Simulation summary

Formula & Case & Theory & Remark & Result \\
\hline
TS of the protolysis Ti(CH3)(NH2)Cl2(g) + NH3(g) → Ti(CH3)(NH2)2Cl(g) + HCl(g) & on the S = 0 spin surface & ωB97X-D3(BJ) & - & magnitude of the imaginary frequency 564 cm-1; total Hirshfeld charge on the first reactant's atoms -0.10 e \\
proton-transfer transition state of the gas-phase ligand exchange RhF6 + HN(CH3)2 → Rh(N(CH3)2)F5 + HF & on the doublet potential energy surface & ωB97X-D3(BJ) & spin-contaminated & magnitude of the imaginary frequency 217 cm-1; total Hirshfeld charge on the first reactant's atoms -0.41 e; net spin population on the first reactant's atoms 1.89 \\